r²SCAN run on Li₁₃Zn₄N₇ (space group R3̄m) finished: K_0 = 78 GPa
r2SCAN+U run on NiMnAl4O9 (space group Cc), (010) surface finished: surface energy σ = 2.00 J/m^2
r²SCAN run on In₂AlBAs₄ (102) (space group I4̄) finished: surface energy σ = 0.70 J/m^2
r2SCAN+D4 run on V6MoSe11S3 (space group R3) finished: volume = 20.1 A^3/atom
r2SCAN+rVV10 run on Sr₂CuSiI (space group P6₃/mmc) finished: volume = 28.4 A^3/atom
r²SCAN run on η2-CuAl (201̄) finished: surface energy σ = 1.50 J/m^2
r2SCAN+rVV10 run on Cu₂FeInSe₄ (space group I4̄2m) finished: volume = 22.5 A^3/atom
derived from HSE06, and from the study of self-trapping (r2SCAN, with the carrier's self-interaction removed), with any spin-orbit correction run on Ba4Ta2O9 (space group P321) finished: theoretical energy gap, corrected for any spin-orbit coupling, minus the depth of the self-trapped electron state below the CBM = 3.90 eV
r²SCAN run on Ba2SrSiO5 (space group I4/mcm), (112) surface (remark: perhaps lowered by a distortion) finished: surface energy σ = 0.71 J/m^2
HSE run on KEr2CuS4 (space group Cmcm) (remark: 4f levels left out) finished: theoretical bandgap = 1.96 eV
HSE run on Mg₁₅Ga₄O₂₁ (space group Cm) finished: theoretical minimum vertical gap between the valence and conduction bands = 4.94 eV, density ρ = 4.21 g/cm3
r²SCAN run on PaBO4 (space group I41/a) finished: shear modulus G = 54 GPa, Young's modulus = 150 GPa